Simulation summary

When In2Ga4PAs5 [P3m1, trigonal] is calculated with HISS, the theoretical band gap is 1.24 eV. When double perovskite CaHe2ZrF6 is calculated with LDA (VWN), the theoretical band gap is 6.91 eV. We ran hybrid DFT (HSE06) on Ge2NiCl6 [P-3, trigonal] and found that its theoretical band gap is 3.41 eV. When MgPb2SSe2 [P-3m1, trigonal] is calculated with PET-OMAD-S (machine-learned potential), the C44 is 40.47 GPa, the ν (Hill average) is 0.265, the polycrystalline longitudinal elastic wave velocity v_l is 3.656 km s⁻¹, the polycrystalline transverse sound velocity is 2.067 km s⁻¹ and the elastic-constant Debye temperature T_D is 234.8 K. We ran DFT-PBEsol on Hf2Nb2N3 [I4/mmm, tetragonal] and found that its average volume per atom is 12.3 Å³ per atom. When AuAgCl6 [R-3, rhombohedral] is calculated with DFT (r2SCAN) (remark: doubtful), the electron effective mass is 0.68 m0. We ran DFT-PBEsol on Zr3Ga [Pm-3n, cubic] and found that its compression modulus is 110 GPa. When WTiRh6 [P-6m2, hexagonal] is calculated with DFT-PBEsol, the intrinsic resistivity at 300 K is 12.7 uOhm cm. When Sr2AlO4 [I4/mmm, tetragonal] is calculated with DFT (r2SCAN), the formation energy is -2.90 eV/atom. When SrAsH [P2_1/m, monoclinic] (under biaxial strain of -1.6% in the (010) plane) is calculated with DFT (r2SCAN), the minimum optical phonon frequency ω_min at the Γ point (imaginary modes negative) is 65.15 cm-1. When BeCdZn2Se4 [Cm] is calculated with DFT (r2SCAN), the theoretical minimum vertical band gap is 1.896 eV. When ScPt5Si [P4/mmm] is calculated with PBEsol+SOC (remark: doubtful: it includes the strain energy of another functional's geometry), the formation energy is -0.91 eV/atom.